crystal, symmetry, case, theory, remark, result
CF3C(O)O* dissociation to CF2C(O)O* + F* at the (111) surface of iridium, -, -, harmonic transition-state theory on RPBE//rev-vdW-DF2, "the barrier may be too low, as DFT didn't follow the whole path", "log10 of the forward rate constant in s⁻¹ (200 °C) -5.6; log10 of the forward rate constant in s⁻¹ (300 °C) -2.3; log10 of the forward rate constant in s⁻¹ (400 °C) 0.0; log10 of the backward rate constant in s⁻¹ (300 °C, per site at unit coverages) 5.4"
reaction Ru(CH3)Cp(CO)2(g) + 6 HCOOH(g) → Ru(s) + 14 CO(g) + 10 H2(g), -, -, RPBE//rev-vdW-DF2, "this method missed its lab check, putting depositions too far uphill", electronic reaction energy 14.00 eV; reaction free energy with each gas at 1 bar (200 °C) 0.13 eV; reaction free energy with each gas at 1 bar (300 °C) -2.21 eV; reaction free energy with each gas at 1 bar (400 °C) -4.55 eV
monoclinic HfO2, -, "C substitutional on O complexed with a C substitutional on O (CO–CO), charge +1, at a 3-fold site of O, C1 symmetry, atom: the other of the defect's two C, with 1 C and 3 Hf as neighbours", r2SCAN meta-GGA, -, "single-atom (Einstein) wavenumber (stiffest axis, with all other atoms held) 1193 cm-1; single-atom (Einstein) wavenumber (middle axis, with all other atoms held) 459 cm-1; single-atom (Einstein) wavenumber (softest axis, with all other atoms held) 417 cm-1"
"amorphous Si2N2O with surface coverages of 1.7 nm⁻² for NH2, 3.4 nm⁻² for OH and 3.4 nm⁻² for NH", -, "reaction O-H* + Ge2H6 → O-GeH3* + GeH4, 1.18 nm² cell", ωB97M-V//r2SCAN+rVV10, r2SCAN+rVV10 missed its lab check on barriers; a lower path may exist; its edge-sharing tetrahedra may be unusually reactive; one patch of a glass that a learned potential made; the saddle may be that of another motion; the slab has a lower form, activation barrier (from the adsorbed state) 1.79 eV; transition-state energy (relative to the separated reactants) 1.24 eV
HF on 1 ML OH-capped Si(111) (one OH atop each top Si), -, "coverage 0.87 per nm², intact", RPA+rSE@PBEsol//r2SCAN+rVV10, not checked against measurements; an idealized termination, adsorption energy (negative if bound) -0.76 eV
amorphous-phase InGaZnO4, -, "O atom (bonded to 1 Ga and 2 Zn; 3.22 Å from the defect) at an O vacancy holding two H (charge 0; as two H on metals; the missing O was bonded to 2 In, 1 Ga and 1 Zn; nearest metals Ga at 2.1 Å, In at 2.2 Å, Zn at 2.3 Å, In at 2.5 Å and Zn at 3.2 Å)", LAK on r2SCAN geometries, such values missed their lab check; a learned potential made the glass, quadrupole coupling C_Q of ¹⁷O 4.59 MHz
α-cristobalite SiO2(101) slab terminated with F at an areal density of 4.9 nm⁻², -, "etch step (*O)2SiF2 + HF(g) + HF(g) → (*O)SiF3 + *OH + HF(g) (HF breaking the Si-O back bond, with a second HF as the proton's relay; once the site has reacted with 1 HF), 1.63 nm² cell", HSE06-D3(BJ)//r2SCAN+rVV10, not checked against measurements; a better way to the gas may need less, desorption energy of the gaseous product 0.22 eV
gaseous InMe2(SiH3), -, name: dimethyl(silyl)indium, ωB97M-V without VV10//ωB97X-D3(BJ), not checked against measurements, mean static electronic polarizability 14.7 Å³
W, Im-3m, Cu on W's site, RPBE, the same calculation in PBEsol missed its lab check, relaxation volume -2.7 Å³; slope of the formation energy with tensile biaxial strain in the (110) plane 59 meV/%; slope of the formation energy with tensile strain under uniaxial stress along [100] 22 meV/%
Ru(CO)2* on mixed Ru/Si-terminated RuSi(110) (CsCl structure), -, -, optB88-vdW//rev-vdW-DF2, the same calculation in rev-vdW-DF2 missed its lab check, "formation energy (against Ru(s), CH4(g), H2O(g) and H2(g)) 2.93 eV"
gas-phase dissociative electron attachment e⁻ + SiHMeCl2 → SiMeCl2 + H⁻, -, -, r2SCAN-D4//ωB97X-D3(BJ), not checked against measurements, thermochemical threshold energy at 0 K 3.03 eV
bare Cu(111) slab, -, "bis(cyclopentadienyl)cobalt adsorbed, 0.88 nm² cell", r2SCAN+rVV10, -, shortest distance from the molecule's C to the surface's Cu 2.84 Å; net Bader charge of the adsorbed molecule 0.29 e